Calculated properties

| formula | system | theory | result |
|---|---|---|---|
| zinc-blende-type GaN alloyed with Sc at a cation fraction of 45.8% | fully relaxed Ga₂₆Sc₂₂N₄₈ supercell, one special quasi-random structure | r2SCAN+rVV10 | mean Bader net atomic charge on gallium 1.61 e; mean Bader net atomic charge on scandium 1.87 e; mean Bader net atomic charge on nitrogen -1.73 e |
| Sc-doped layered hexagonal GaN (8.33% of cation sites, layers held flat) | -3% biaxial strain relative to the wurtzite phase's (0001) plane, one Ga₄₄Sc₄N₄₈ SQS cell | r2SCAN+rVV10 | mean Bader net atomic charge on gallium 1.64 e; mean Bader net atomic charge on scandium 1.92 e; mean Bader net atomic charge on nitrogen -1.66 e |
| Sc-doped layered hexagonal GaN (33.3% of cation sites, layers held flat) | -2% biaxial strain relative to the wurtzite phase's (0001) plane, one Ga₃₂Sc₁₆N₄₈ SQS cell | r2SCAN+rVV10 | mean Bader net atomic charge on gallium 1.67 e; mean Bader net atomic charge on scandium 1.87 e; mean Bader net atomic charge on nitrogen -1.74 e |
| wurtzite GaN with Sc on 16.7% of the cation sites | stress-free, one quasi-random Ga40Sc8N48 cell | r2SCAN+rVV10 | mean Bader net atomic charge on gallium 1.65 e; mean Bader net atomic charge on scandium 1.90 e; mean Bader net atomic charge on nitrogen -1.70 e |
| wurtzite GaN with Sc on 16.7% of the cation sites | (0001) film at +2% biaxial strain, one quasi-random Ga40Sc8N48 cell | r2SCAN+rVV10 | mean Bader net atomic charge on gallium 1.65 e; mean Bader net atomic charge on scandium 1.91 e; mean Bader net atomic charge on nitrogen -1.69 e |
| wurtzite GaN with Zn on 8.33% of the cation sites and Ta on 4.17% of the cation sites | stress-free, one quasi-random Ga42Zn4Ta2N48 cell | r2SCAN+rVV10 | mean Bader net atomic charge on gallium 1.67 e; mean Bader net atomic charge on zinc 1.12 e; mean Bader net atomic charge on tantalum 2.50 e; mean Bader net atomic charge on nitrogen -1.66 e |
| antipolar orthorhombic ZrO₂ (Pbca) with 12.5% of the cations replaced by Ga and 6.25% of the anions by F | fully relaxed Zr₂₈Ga₄O₆₀F₄ supercell, one special quasi-random structure | r2SCAN+rVV10 | mean Bader net atomic charge on gallium 2.01 e; mean Bader net atomic charge on zirconium 2.69 e; mean Bader net atomic charge on oxygen -1.34 e; mean Bader net atomic charge on fluorine -0.81 e |
| GaN in the NaCl (B1) structure with 6.25% silicon on the metal sites and compensating metal vacancies on 2.08% of them | fully relaxed Ga₄₄Si₃N₄₈ supercell, one special quasi-random structure | r2SCAN+rVV10 | mean Bader net atomic charge on gallium 1.76 e; mean Bader net atomic charge on silicon 3.11 e; mean Bader net atomic charge on nitrogen -1.81 e |
| wz-GaN with a cation-site Lu concentration of 16.7% | (0001) film, -2% epitaxial strain, one Ga₄₀Lu₈N₄₈ SQS supercell | r2SCAN+rVV10 | mean Bader net atomic charge on gallium 1.65 e; mean Bader net atomic charge on lutetium 1.94 e; mean Bader net atomic charge on nitrogen -1.70 e |
| monoclinic (P21/c) Hf0.5Zr0.5O2 with Ga on 6.25% of the cation sites and compensating vacancies on 1.56% of the O sites | clamped to the polar phase's (001) plane at +1% biaxial strain, in its own lowest orientation, one quasi-random Hf15Zr15Ga2O63 cell | r2SCAN+rVV10 | mean Bader net atomic charge on gallium 2.00 e; mean Bader net atomic charge on hafnium 2.72 e; mean Bader net atomic charge on zirconium 2.68 e; mean Bader net atomic charge on oxygen -1.35 e |
| O-doped rock-salt (Fm3̄m) Ga₀.₇₅Sc₀.₂₅N with 12.5% O on the anion sublattice and 4.17% charge-compensating vacancies on the cation sublattice | fully relaxed Ga₃₄Sc₁₂N₄₂O₆ supercell, one special quasi-random structure | r2SCAN+rVV10 | mean Bader net atomic charge on gallium 1.73 e; mean Bader net atomic charge on scandium 1.95 e; mean Bader net atomic charge on nitrogen -1.76 e; mean Bader net atomic charge on oxygen -1.39 e |
| antipolar Pbca phase of ZrO₂ with Ga and Nb substituted on 6.25% and 6.25% of the cation sites, respectively | fully relaxed Zr₂₈Ga₂Nb₂O₆₄ supercell, one special quasi-random structure | r2SCAN+rVV10 | mean Bader net atomic charge on gallium 2.02 e; mean Bader net atomic charge on zirconium 2.69 e; mean Bader net atomic charge on niobium 2.88 e; mean Bader net atomic charge on oxygen -1.33 e |
| zinc-blende-type GaN alloyed with Sc at a cation fraction of 12.5% | fully relaxed Ga₄₂Sc₆N₄₈ supercell, one special quasi-random structure | r2SCAN+rVV10 | mean Bader net atomic charge on gallium 1.64 e; mean Bader net atomic charge on scandium 1.89 e; mean Bader net atomic charge on nitrogen -1.67 e |
| wurtzite GaN with O on 12.5% of the anion sites and compensating vacancies on 4.17% of the cation sites | stress-free, Ga46N42O6 cell | r2SCAN+rVV10 | mean Bader net atomic charge on gallium 1.69 e; mean Bader net atomic charge on nitrogen -1.67 e; mean Bader net atomic charge on oxygen -1.32 e |
| polar orthorhombic (Pca21) ZrO2 with Ga on 6.25% of the cation sites and compensating vacancies on 1.56% of the O sites | (111) film at +1% biaxial strain, one quasi-random Zr30Ga2O63 cell | r2SCAN+rVV10 | mean Bader net atomic charge on gallium 2.00 e; mean Bader net atomic charge on zirconium 2.69 e; mean Bader net atomic charge on oxygen -1.34 e |
| wurtzite-type GaN with magnesium substituted on 4.17% and germanium on 4.17% of the cation sites | fully relaxed Ga₄₄Mg₂Ge₂N₄₈ supercell, one special quasi-random structure | r2SCAN+rVV10 | mean Bader net atomic charge on gallium 1.67 e; mean Bader net atomic charge on magnesium 1.70 e; mean Bader net atomic charge on germanium 2.07 e; mean Bader net atomic charge on nitrogen -1.68 e |
| Gd-doped layered hexagonal Ga₀.₇₅Sc₀.₂₅N (2.08% of cation sites, layers held flat) | fully relaxed Ga₃₅Sc₁₂GdN₄₈ supercell, one special quasi-random structure | r2SCAN+rVV10 | mean Bader net atomic charge on gallium 1.68 e; mean Bader net atomic charge on scandium 1.90 e; mean Bader net atomic charge on gadolinium 1.87 e; mean Bader net atomic charge on nitrogen -1.74 e |
| rock-salt GaN co-doped with 16.7 at.% Ca and 16.7 at.% Zr (cation basis) | fully relaxed Ga₃₂Ca₈Zr₈N₄₈ supercell, one special quasi-random structure | r2SCAN+rVV10 | mean Bader net atomic charge on gallium 1.63 e; mean Bader net atomic charge on zirconium 2.37 e; mean Bader net atomic charge on calcium 1.46 e; mean Bader net atomic charge on nitrogen -1.72 e |
| zinc-blende-type GaN alloyed with La at a cation fraction of 16.7% | fully relaxed Ga₄₀La₈N₄₈ supercell, one special quasi-random structure | r2SCAN+rVV10 | mean Bader net atomic charge on gallium 1.62 e; mean Bader net atomic charge on lanthanum 1.83 e; mean Bader net atomic charge on nitrogen -1.65 e |
| Sc-doped layered hexagonal GaN (29.2% of cation sites, layers held flat) | fully relaxed Ga₃₄Sc₁₄N₄₈ supercell, one special quasi-random structure | r2SCAN+rVV10 | mean Bader net atomic charge on gallium 1.68 e; mean Bader net atomic charge on scandium 1.90 e; mean Bader net atomic charge on nitrogen -1.74 e |
| wurtzite GaN with Be on 4.17% of the cation sites and O on 4.17% of the anion sites | stress-free, one quasi-random Ga46Be2N46O2 cell | r2SCAN+rVV10 | mean Bader net atomic charge on gallium 1.67 e; mean Bader net atomic charge on beryllium 1.74 e; mean Bader net atomic charge on nitrogen -1.69 e; mean Bader net atomic charge on oxygen -1.37 e |
| La-doped layered hexagonal Ga₀.₇₅Sc₀.₂₅N (12.5% of cation sites, layers held flat) | fully relaxed Ga₃₀Sc₁₂La₆N₄₈ supercell, one special quasi-random structure | r2SCAN+rVV10 | mean Bader net atomic charge on gallium 1.62 e; mean Bader net atomic charge on lanthanum 1.82 e; mean Bader net atomic charge on scandium 1.90 e; mean Bader net atomic charge on nitrogen -1.72 e |
| wz-GaN with a cation-site Sb concentration of 4.17% | fully relaxed Ga₄₆Sb₂N₄₈ supercell, one special quasi-random structure | r2SCAN+rVV10 | mean Bader net atomic charge on gallium 1.66 e; mean Bader net atomic charge on antimony 1.54 e; mean Bader net atomic charge on nitrogen -1.66 e |